Calculations on orthorhombic palladium nickel boride PdNi2B (Cmcm) with DFT-HSE06 yield a mean density of states in a window of roughly ±0.2 eV centred on E_F of 0.385 states/eV per atom.